trigonal Te (P3121), interstitial Ni
functional: the study of a defect (r2SCAN+rVV10, against HSE06's band edges)
defect's formation energy in mid-gap, under the growth that favours it: 1.31 eV
interstitial's formation energy in mid-gap, from its element: 0.58 eV